First-principles data

Q: What does DFT-r2SCAN give for YNi2Al [P63/mmc]?
A: The product of resistivity and electron mean free path along the least favourable axis is 14.2 ×10⁻¹⁶ Ω m².

Q: What does DFT-r2SCAN give for CaY3Au2 [Pmc21]?
A: The product of resistivity and electron mean free path along the least favourable axis is 66.8 ×10⁻¹⁶ Ω m².

Task: estimate the DFT-r2SCAN result for Ca2Ge3NiPt4 [#115].
Answer: product of resistivity and electron mean free path along the least favourable axis 26.7 ×10⁻¹⁶ Ω m²

Q: What does DFT-r2SCAN give for NiSn8Sr2 [#123]?
A: The product of resistivity and electron mean free path along the least favourable axis is 22.5 ×10⁻¹⁶ Ω m².

Q: What does DFT-r2SCAN give for CuSn3Sr3 [#12]?
A: The product of resistivity and electron mean free path along the least favourable axis is 73.5 ×10⁻¹⁶ Ω m².

Task: estimate the DFT-r2SCAN result for SrFe2Si2 [Fddd].
Answer: product of resistivity and electron mean free path along the least favourable axis 95.3 ×10⁻¹⁶ Ω m²

Task: estimate the DFT-r2SCAN result for Ag5SrZn7 [#44].
Answer: product of resistivity and electron mean free path along the least favourable axis 12.3 ×10⁻¹⁶ Ω m²

Q: What does r2SCAN+rVV10 give for Bi2CaIn2 [#63]?
A: The product of resistivity and electron mean free path along the least favourable axis is 41.9 ×10⁻¹⁶ Ω m².

Task: estimate the DFT-r2SCAN result for MgGa6Al5 [C2/m].
Answer: product of resistivity and electron mean free path along the least favourable axis 7.76 ×10⁻¹⁶ Ω m²

Task: estimate the DFT-r2SCAN result for Au6MgPd5 [#65].
Answer: product of resistivity and electron mean free path along the least favourable axis 16.8 ×10⁻¹⁶ Ω m²

Q: What does DFT-r2SCAN give for BaPd2GaSb [P4/nmm]?
A: The product of resistivity and electron mean free path along the least favourable axis is 20.2 ×10⁻¹⁶ Ω m².

Task: estimate the DFT-r2SCAN result for Y2MgRh3 [P-3m1].
Answer: product of resistivity and electron mean free path along the least favourable axis 20.3 ×10⁻¹⁶ Ω m²